DFT-PBEsol run on Cr3Co (Cmcm) (remark: doubtful) finished: average volume per atom = 11 Å³/atom
DFT (r2SCAN) run on La2Ni2GeP (Amm2) finished: average volume per atom = 20 Å³/atom
DFT (r2SCAN) run on Sr2CaPdAl3Ge2 (Amm2) finished: average volume per atom = 22 Å³/atom
PET-OMat-S (machine-learned potential) run on ScAuGa (P63/mmc) finished: average volume per atom = 18 Å³/atom